DFT results

Within r²SCAN, a (100)-oriented surface of AuZr2Ge2 in P4/mbm (slab thickness = 13.6 Å) is found to have an electronic density of states near the Fermi level (within about 0.2 eV) of 0.535 states/eV per atom.
Within BEEF-vdW, Al substituting for B in La2RhNiB2N2 in P-4m2 (25% Al) is found to have an electronic density of states near the Fermi level (within about 0.4 eV) of 0.374 states/eV per atom.